{"compound": "BiSbTe3", "space_group": "No. 10", "system": "two-dimensional (2D) nanosheet, 2 layers", "method": "PBE+D3", "cleaving energy [J/m^2]": 0.34}
{"compound": "Sb2SSeTe", "space_group": "P21/m", "system": "sheet, 1 layer", "method": "PBE+D3(BJ)", "cleaving energy [J/m^2]": 0.38}